DFT results

- cyclo[C(C(C)(CH2))CCHC(CH2)CHCH]* + O* → cyclo[C(C(C)(CH2))CCC(CH2)CHCH]* + OH* on Ru(10-15): harmonic transition-state theory on rev-vdW-DF2 (remark: this method missed its lab check on barriers) log10 of the reverse rate constant in s⁻¹ at 300 °C, per site at unit coverages 2.6
- MoO(CH3)Cl2* → MoOCl2* + CH3* on Mo(110): harmonic transition-state theory on RPBE//rev-vdW-DF2 (remark: the barrier may be far too high, as the path may not begin at the reactant's lowest pose; further bonds break past the saddle) log10 of the reverse rate constant in s⁻¹ at 300 °C, per site at unit coverages 4.1
- reaction SiH4* → SiH3* + H* on Si-terminated tetragonal MoSi2(112) precovered with 4.0 N(CH3)2 per nm², cell cross-section 1.24 nm^2: harmonic transition-state theory on optB88-vdW//rev-vdW-DF2 (remark: the same calculation in rev-vdW-DF2 missed its lab check on clean surfaces' barriers; an adsorbed state may be short-lived; the saddle has no imaginary mode on a rigid slab) log10 of the reverse rate constant in s⁻¹ at 300 °C, per site at unit coverages 0.1
- the reaction CH3C* → CH3* + C* on Al/Sc-terminated Al3Sc(111): harmonic transition-state theory on rev-vdW-DF2 (remark: this method missed its lab check on barriers; an adsorbed atom has sunk below the surface) log10 of the reverse rate constant in s⁻¹ at 300 °C, per site at unit coverages -5.1
- formation of CH2NH2* and H* from adsorbed CH3NH2 on (010)-oriented ScSi with Sc/Si surface termination (Miller indices for c < a < b): harmonic transition-state theory on optB88-vdW//rev-vdW-DF2 (remark: the same calculation in rev-vdW-DF2 missed its lab check on barriers) log10 of the reverse rate constant in s⁻¹ at 300 °C, per site at unit coverages 2.1, log10 of the reaction probability per gas-surface collision at 300 °C -3.1
- fragmentation of adsorbed RuH2(PF3)4 into RuH2(PF3)3 and PF3 adspecies on Al-terminated RuAl(100): harmonic transition-state theory on RPBE//rev-vdW-DF2 (remark: an adsorbate has partly split; only an estimate, as no saddle converged) log10 of the reverse rate constant in s⁻¹ at 300 °C, per site at unit coverages -7.6
- reaction O2* → 2 O* on Ru/Si-terminated CsCl-type RuSi(110) precovered with 13.4 O per nm², cell cross-section 0.97 nm^2: harmonic transition-state theory on r2SCAN+rVV10//rev-vdW-DF2 (remark: the same calculation in rev-vdW-DF2 missed its lab check on clean surfaces' barriers; the surface itself rearranges; the layer rearranges into a lower form than its reference; the layer has a lower arrangement that the search missed; the layer rearranges into a higher form than its reference, and a lower one may exist; may include a further rebuilding of the surface; the path may rise further; only an estimate, as no saddle converged) log10 of the reverse rate constant in s⁻¹ at 300 °C, per site at unit coverages -21.6
- the reaction Al(CH3)3F* → Al(CH3)2F* + CH3* on Al/Ir-terminated IrAl(110): harmonic transition-state theory on r2SCAN+rVV10//rev-vdW-DF2 (remark: the same calculation in rev-vdW-DF2 missed its lab check on barriers; no saddle was found on the path) log10 of the reverse rate constant in s⁻¹ at 300 °C, per site at unit coverages 8.0